Simulation summary

Within DFT (r2SCAN), the (211) Zr2NbSi2 surface (P4/mbm) is found to have an E_surf of 2.2 J m-2.